Calculated properties

| Compound | Case | Method | Remark | Cation ⟨q_Bader⟩ in cation layer 13 [e] | Cation ⟨q_Bader⟩ in cation layer 14 [e] | Cation ⟨q_Bader⟩ in cation layer 15 [e] | Cation ⟨q_Bader⟩ in cation layer 16 [e] |
|---|---|---|---|---|---|---|---|
| a shorted capacitor of tetragonal (P4mm) KNbO3 (001) between Ir(001) electrodes | 16 cation planes thick, ending in NbO2 below and KO above, fcc Ir strained to fit the film, abrupt single-domain model, polarized toward the top interface, planes counted from the interface that the polarization points away from | r²SCAN+rVV10 | not checked against measurements | 2.85 | 0.83 | 2.80 | 0.78 |